First-principles data

Hf3Ru3BiAsP (P-6) by DFT-PBE (remark: doubtful: it includes the strain energy of another functional's geometry) -> energy of mixing ΔE_mix (reference states: Hf3Ru3BiAs2 and Hf3Ru3BiP2, both in space group P3) -12.96 meV atom⁻¹